Calculated properties

We ran r²SCAN on HfZrTiPd4As4 in Pm and found that its E_f is -0.84 eV per atom.
When As2BaCaO7 in No. 2 is calculated with r²SCAN, the m_e* at 5° from the ab-plane normal is 0.47 m₀, the electron effective mass at 20° from the a axis is 0.52 m₀ and the effective electron mass at 16° to the [110] direction is 0.57 m₀.
We ran r²SCAN on PrRuSi in No. 129 and found that its average net Bader charge per Pr atom is 1.29 e, its average net Bader charge per Ru atom is -1.01 e and its average net Bader charge per Si atom is -0.28 e.
When CaN8Na4U3 in No. 166 is calculated with r²SCAN, the U 6d electron count per atom (filled states) is 2.1, the occupied U 6d band center relative to the valence band maximum is -2.83 eV, the U 5f electron count per atom (filled states) is 2.6, the occupied U 5f band center relative to the valence band maximum is -1.47 eV, the N 2p electron count per atom (filled states) is 3.9 and the occupied N 2p band center relative to the valence band maximum is -1.93 eV.